First-principles data

Formula; Symmetry; Case; Functional; Result
platinum sesquisulfide; R3̄m; neutral v_S center (site 1 of 3), periodic cell with 30 atoms; r2SCAN+D3(BJ); density of states within about 0.4 eV of the Fermi energy 0.302 states/eV per atom
CoNiCu₃Al₅(110); P4mm; 6.2 Å thick; DFT-HSE06; net spin moment 0.1 μB/atom